First-principles data

Task: estimate the ωB97X-D3(BJ) result for the gas-phase formation of Mo(CH<sub>3</sub>)Cl<sub>4</sub> and Al(CH<sub>3</sub>)<sub>2</sub>Cl from MoCl<sub>5</sub> and Al(CH<sub>3</sub>)<sub>3</sub> via ligand exchange.
Answer: Mo-C distance (new bond in the first product) 2.09 Å, Mo-C Mayer bond order (new bond in the first product) 1.12, Hirshfeld charge on the Mo in the first product 0.66 e, Al-Cl distance (new bond in the second product) 2.11 Å, Al-Cl Mayer bond order (new bond in the second product) 1.14 and Hirshfeld charge on the Al in the second product 0.58 e

Q: What does rev-vdW-DF2//r²SCAN+rVV10 give for the reaction Al* + 3 F* + 2 Hhfac(g) → Al vacancy + AlF(hfac)2(g) + 2 HF(g) at a top Al atom (originally bonded to 5 F) on amorphous-phase AlF<sub>3</sub> (1.39 nm² slab cell) (remark: r2SCAN+rVV10 missed its lab check on which materials etch; one site of one small amorphous model)?
A: The overall reaction energy per atom removed is 2.86 eV.

Q: What does LAK on r²SCAN geometries give for a Zn atom (bonded to 4 O at 1.91 to 2.20 Å) in amorphous InGaZnO<sub>4</sub> with a low mass density of 5.53 g cm⁻³ (pristine, quenched model 4) (remark: such values missed their lab check; a learned potential made the glass)?
A: The quadrupole coupling C_Q of ⁶⁷Zn is -38.8 MHz.

Task: estimate the DD-PBE0 result for H interstitial in amorphous In-Ga-Zn-O (In:Ga:Zn = 4:1:1) (realization no. 3 of the 174-atom cell) (remark: a learned potential made the glass; the activation energy is too high, to judge by measurements).
Answer: long-range migration barrier from the deepest site (charge +1) 1.35 eV

Q: What does LAK on r²SCAN geometries give for a Zn atom (bonded to 4 O at 1.94 to 2.06 Å) in amorphous In-Ga-Zn-O (In:Ga:Zn = 1:1:4) (pristine, quenched model 3) (remark: such values missed their lab check; a learned potential made the glass)?
A: The quadrupole coupling C_Q of ⁶⁷Zn is 12.7 MHz.

Task: estimate the CCSD(T)//ωB97X-D3(BJ) result for the ionizing electron–Cr(CO)<sub>3</sub> collision in the gas phase that yields the Cr(CO)<sub>2</sub> cation, a neutral CO fragment and 2 free electrons (remark: not checked against measurements; a large triples correction; a ground state's spin is unsure).
Answer: thermochemical threshold energy at 0 K 6.66 eV

Q: What does ωB97M-V//r²SCAN+rVV10 give for EtOH adsorbed on Si(100)-(2×1), with one Cl on each dimer atom (molecularly adsorbed at 0.85 per nm²) (remark: not checked against measurements)?
A: The adsorption energy (negative if bound) is -0.25 eV.

Task: estimate the B3LYP-D4/C-PCM result for the second intermediate in the aqueous cleavage of the Si-O bond of Si(OH)2-O in the ring Si(OH)2O(SiH2O) (a cluster model of strained SiO2) by acid hydrolysis with H3O⁺ (3 further explicit waters, etchant at 1 mol/L, associative path; at this point: adduct).
Answer: Si-O distance (bond to the leaving group) 1.695 Å

Task: estimate the optB88-vdW//rev-vdW-DF2 result for adsorbed CHCHCHCHCCCHCH on the Si-terminated (011) facet of IrSi (axes chosen so that b < a < c) (remark: the same calculation in rev-vdW-DF2 missed its lab check).
Answer: formation energy (against CH4(g) and H2(g)) 9.35 eV

Q: What does DFT (r2SCAN) give for Cl substituting for Ni at the coincidence interface of NiAl(110) with Ru(0001) (one solute atom per 0.93 nm², matched at 8:15 surface cells, rotated by 30°, Ru strained by -0.2% and -2.2%) (remark: this method missed its lab check; an idealized interface, with no sites tried inside the Ru; the conductor would break within itself first)?
A: The Rice-Wang change in the work of separation per solute atom (negative if embrittling) (solute on the Ru fracture surface) is -3.17 eV and the change in the work of separation per area (solute on the Ru fracture surface) is -0.55 J/m².

Q: What does r²SCAN+rVV10 give for MgO(111) pre-fluorinated to 13.1 bridging F/nm², with 2.2 O/nm² subsequently replaced at 2 F per O (0.92 nm² slab cell) (remark: a rebuilt layer, which a real surface needn't reach)?
A: The mean Bader charge before the modification (surface Mg bonded to 1 F of the added atoms) is 1.75 e, the mean Bader charge after the modification (surface Mg bonded to 1 F of the added atoms) is 1.76 e, the mean length of the intact back bonds to F, O before the modification (surface Mg bonded to 1 F of the added atoms) is 2.072 Å and the mean length of the intact back bonds to F, O after the modification (surface Mg bonded to 1 F of the added atoms) is 2.065 Å.

Task: estimate the DFT (r2SCAN) result for diffusion of carbon along the Σ3 (112)[1-10] symmetrical tilt grain boundary in body-centered cubic molybdenum (remark: this method missed its lab check).
Answer: activation energy including any defect formation (along [1-10]) 2.00 eV, activation energy including any defect formation (along [11-1]) 2.21 eV, activation energy in the easiest direction minus the bulk's 0.68 eV and activation energy in the easiest direction minus the bulk's, plus the segregation energy -0.66 eV